Simulation summary

According to DD-PBE0 on HSE06 geometries, Pt on Zn's site in wurtzite ZnO (space group P63mc) (charge -1, spin 1/2, about Cs symmetry, nucleus: Zn with 4 O at 1.96 to 1.97 Å, 5.02 Å from the atom with the most spin) has a quadrupole coupling eQVzz/h of ⁶⁷Zn of 0.77 MHz and a net spin on the atom (in its Voronoi cell) of 0.005 electrons.
At the r2SCAN ΔSCF on r2SCAN+rVV10 geometries level, a surface O atom (bonded to 2 Al, and to Al of the adsorbate; level with the adsorbate-free surface's top heavy atom; one of 2 alike) beside the adsorbed product of the step O-H* + O-AlBr2* → (O)2AlBr* + HBr (earlier: AlBr3 monomer binds at O-H and loses Br as HBr) on hydroxylated α-Al2O3(0001) (15.3 bridging OH/nm²) (surface coverage 0.73 nm⁻²) (remark: its lab check passed, but had no case like this; the product may have lower forms) shows a core-level O 1s binding energy (from the vacuum level of the adsorbate-free surface, calibrated to one measured line) of 534.12 eV, a core-level O 1s binding-energy shift (relative to the substrate's own line) of -0.12 eV, an initial-state part of the O 1s shift (relative to the substrate's own line) of -0.54 eV and a final-state (screening) part of the O 1s shift (relative to the substrate's own line) of 0.42 eV.
At the r²SCAN level, trimolybdenum silicide (space group Pm-3n) (Cr3Si structure, sheared on the (001) plane in the [010] direction, all other stresses zero) shows a strain normal to the plane (at 21% shear strain) of 1.9 %, a strain normal to the plane (at 24.5% shear strain) of 2.6 % and a strain normal to the plane (at 28% shear strain) of 3.6 %.
At the HSE06 level, ZrO2:Al (monoclinic P21/c, 12.5 cat.% Al, compensating V_O at 3.12% of O sites, dopants sequentially filling adjacent cation planes ⊥ polar-phase c axis) (Zr28Al4O62 supercell, cell shape and volume relaxed to zero stress) (remark: not checked against measurements; the monoclinic phase is strongly distorted) shows a calculated band gap (counting any defect levels) of 5.51 eV.
At the r2SCAN+rVV10 level, the reaction O-H* + AlCl3 → O-AlCl2* + HCl (first ligand exchange) on hydroxylated monoclinic HfO2(-111), with 2.3 terminal OH, 2.3 bridging OH and 2.3 H2O per nm² (1.31 nm² cell) (remark: includes a rearrangement of the surface; other bonds change too) shows a zero-point correction to the adsorption energy before reaction of 0.06 eV.
According to r2SCAN+rVV10//rev-vdW-DF2, the loss of one H atom from adsorbed N2H4 to the Mo(110) surface, leaving NH2NH* and H*, at a CH2CHCHCH2 precoverage of 1.8 per nm² (1.12 nm² surface supercell) (remark: the same calculation in rev-vdW-DF2 missed its lab check on clean surfaces' barriers; the layer has a lower arrangement that the search missed; any barrier to entering the layer is left out) has an energy of the transition state relative to the gas-phase reactant of -1.00 eV.
According to r²SCAN, Sb on Si's site next to interstitial O in zinc-blende SiGe (space group F-43m) (an ordered alloy, charge -1, Cs symmetry, local vibrational mode: the 3rd highest of 8, mostly of atoms other than the defect's O) has a share of the mode's kinetic energy (on a Si 1.75 Å from the defect's O, the higher in share of 2 such) of 0.39, a share of the mode's kinetic energy (on a Si 1.75 Å from the defect's O, the lower in share of 2 such) of 0.38 and a share of the mode's kinetic energy (on a nearby Ge) of 0.09.
According to ωB97M-V/SMD//B3LYP-D4, the aqueous reaction of the OH⁻ ion with GeF3-NHGe(OH)3 (a model cluster for the oxidised surface of germanium nitride) that breaks the Ge–N bond (3 extra explicit H2O, [etchant] = 1 M, associative pathway) (remark: this method missed its lab check) has an electronic energy of the fourth transition state relative to the separated reactants (2 H transfers) of -155.3 kJ/mol, an electronic energy of the fourth intermediate relative to the separated reactants (adduct) of -225.6 kJ/mol, an electronic energy of the fifth transition state relative to the separated reactants (Ge-N breaks) of -196.7 kJ/mol and an electronic energy of the product complex relative to the separated reactants of -209.7 kJ/mol.
At the HSE06 on r2SCAN geometries level, an O atom (bonded to 3 Ga; 3.55 Å from the defect) at interstitial H (charge -1; as H on metal; nearest metals Ga at 1.6 Å, Ga at 2.3 Å, Ga at 2.6 Å, Ga at 3.0 Å and Ga at 3.2 Å) in amorphous oxide of Ga and Zn in the atomic ratio 5:1 (remark: such values missed their lab check; a learned potential made the glass; usually not the lowest form at this charge) shows a quadrupole coupling C_Q of ¹⁷O of 5.03 MHz.
At the r2SCAN-D4/SMD//B3LYP-D4 level, the splitting of the B–O bond of B(OH)2-OSi(OH)3 (a molecular model of borosilicate glass) on reaction with HF in water (2 extra explicit H2O, [etchant] = 1 M, associative pathway) (remark: this method missed its lab check) shows a Gibbs energy barrier at 25 °C (largest rise from the reactants or any minimum reached first) of 46.9 kJ/mol and a log10 of the Eyring rate per bond in s⁻¹ (25 °C, 1 mol/L of etchant) of 4.6.
At the r2SCAN+rVV10//rev-vdW-DF2 level, Si2H6* → SiH3SiH2* + H* over Si-terminated NiSi2(111) in the presence of 7.8 CO per nm² (1.15 nm² surface supercell) (remark: the same calculation in rev-vdW-DF2 missed its lab check on clean surfaces' barriers; the layer has a lower arrangement that the search missed; the surface itself rearranges; counts from the reactant's rearranged layer; the top may be too high, as its layer is in a higher form than the reactant's; the layer is metastable; any barrier to entering the layer is left out; only an estimate, as no saddle converged) shows an energy of the transition state relative to the gas-phase reactant of 0.15 eV.
According to HSE06 + transition-state theory with r2SCAN prefactors, H at an interstitial site in low-density amorphous InGaZnO4, ρ = 5.24 g cm⁻³ (168-atom supercell, sample 1) (remark: a learned potential made the glass; the activation energy is too high, to judge by measurements) has a log10 of the defect's diffusivity in cm²/s (charge +1, at 100 °C) of -16.4, a log10 of the defect's diffusivity in cm²/s (charge +1, at 200 °C) of -13.3, a log10 of the defect's diffusivity in cm²/s (charge +1, at 300 °C) of -11.2 and a log10 of the defect's diffusivity in cm²/s (charge +1, at 400 °C) of -9.8.